Calculated properties

| Crystal | System | Theory | Remark | Harmonic wavenumber [cm^-1] |
|---|---|---|---|---|
| otherwise hydrogen-terminated Si(110) surface | band of the bend of H bonded to two Si (one mode per cell) at the reacting site after the step SiH3* → SiH* + H2(g) (at two bonded surface atoms (Ge-SiH3 and Ge-H)), 1.3 nm² supercell | DFT (PBEsol) | the product may have lower forms | 682 |